When the V_W–C complex in WSi₂ (tungsten disilicide) [I4/mmm] (C in 5-fold Si coordination) is calculated with r²SCAN, the net Bader charge of carbon is -2.87 e and the Bader atomic volume of carbon is 13.9 Å^3.

When a C atom (in CH4AlO; bonded to 3 H and Al) of the adsorbed product of the step O-AlMe2* + H2O → O-AlMe(OH)* + CH4 (earlier: AlMe3 monomer binds at O-H and loses Me as CH4) on amorphous HfO2 with 6.7 OH per nm² (coverage 0.84 per nm²) is calculated with r2SCAN on r2SCAN+rVV10 geometries (remark: one small patch, and a learned potential made the glass; the product may have lower forms), the C Bader charge (ground state) is -0.63 e, the final-state Bader charge of C, including the core-hole charge is -1.35 e and the adsorbate Bader electron gain in the core-hole state (overstates charge transfer) is 0.12.